DFT results

[HSE06] Ta2WIr (space group Fm-3m) (remark: without LO-TO splitting): highest Γ-point phonon frequency = 195 cm-1
[r²SCAN] Ag2HgSnS4 (space group I-42m), -0.5% uniaxial deformation along [001]: mean atomic volume = 24.7 Å3/atom
[HLE17] InAl3AsSb3 (space group Amm2): theoretical direct band gap = 0.637 eV
[r²SCAN] rock salt CdSe: a = 5.686 Å, crystallographic density D_x = 6.917 g/cm³, mean nearest-neighbour distance = 2.843 Å, shortest bond length from Cd to its first coordination sphere = 2.843 Å, distance from Cd to its farthest first-shell neighbor = 2.843 Å [measured: CdSe (P63mc): density 5.66 g/cm³]
[GGA-PBEsol] BeZnSe2 (space group Pna2_1): formation enthalpy = -0.73 eV per atom
[LDA] Cd2HgS2Se (space group P1): theoretical bandgap = 0.47 eV
[r2SCAN+rVV10] Cs2CaMnBr6 (space group P-3m1): magnetic moment per atom = 0.50 μ_B/atom
[B3LYP+SOC] HgMg3Se3Te (space group P3m1), -2.4% biaxial strain in the (11-20) plane: theoretical direct band gap = 1.301 eV, strain energy E_s = 7.081 meV/atom, mean in-plane normal stress in the tension-positive convention = -1.566 GPa
[r²SCAN] LaCuMnGe2 (space group I-4m2): formation enthalpy = -0.61 eV per atom
[HSE06] Ta2Ti2CN (space group P3m1): formation enthalpy = -1.00 eV per atom
[r2SCAN+D3(BJ)] SnInPSe (space group P3m1): theoretical direct band gap = 0.398 eV
[PET-OMat-S (machine-learned potential)] In2AlNAs2 (space group I-4m2): G_H = 34.40 GPa, Hill Young's modulus E_H = 88.59 GPa, elastic stiffness coefficient c11 = 131.4 GPa, elastic stiffness coefficient c12 = 30.84 GPa, elastic stiffness coefficient c13 = 51.18 GPa, elastic stiffness coefficient c33 = 98.27 GPa
[r²SCAN] Mg2TiO4 (space group P-3m1), +4.5% shear strain between [1-100] and [0001]: static dielectric constant ε_0 = 9.7 [measured: unstrained Mg2TiO4 (Fd-3m): static permittivity 14.4 (ceramic, microwave frequency)]
[optB88-vdW] Co2AlNi2 (space group C2/m): magnetic moment per atom = 0.61 μ_B/atom
[rVV10] MgVAsO2F8 (space group Cm) (remark: without LO-TO splitting): highest Γ-point phonon frequency = 1068 cm-1
[HISS] Cd4SSe3 (space group R3m), (0001) plane strained biaxially by -1%: theoretical bandgap = 1.94 eV
[r2SCAN+D3(BJ)] HfMoS4 (space group Pm): mean atomic volume = 19.6 Å3/atom
[GGA-PBEsol] Cr6O (space group P-31m): bulk modulus B_0 = 272 GPa
[r2SCAN+rVV10] SrMnF6 (space group R-3m): formation enthalpy = -3.39 eV per atom
[PET-OMat-S (machine-learned potential)] Co3ZnAl2 (space group P4/mmm): bulk modulus B_0 = 170 GPa
[PET-OMat-S (machine-learned potential)] IrNi (space group P4/mmm): formation enthalpy = 0.04 eV per atom
[GGA-PBEsol] Ti3V (space group Cmcm): electronic density of states near the Fermi level (within about 0.2 eV) = 1.233 states/eV per atom
[GGA-PBEsol] Al2SbAs (space group P-4m2), m/n superlattice, m = 1, n = 1 (remark: doubtful): static dielectric constant ε_0 = 12.8
[GGA-PBEsol] CuScSiTe4 (space group I-4): mean atomic volume = 31.1 Å3/atom